DFT results

low-density non-crystalline InGaZnO4 (mass density 4.75 g/cm³), Zn atom (bonded to 4 O; 3.08 Å from the defect) at an O vacancy (charge 0; the missing O was bonded to 1 In and 3 Zn; nearest metals Zn at 1.6 Å, In at 1.6 Å, Zn at 2.3 Å, Zn at 3.0 Å and Zn at 3.1 Å) by LAK on r2SCAN geometries (remark: such values missed their lab check; a learned potential made the glass; includes a lasting rearrangement of the glass) => QCC C_Q for Zn-67 8.2 MHz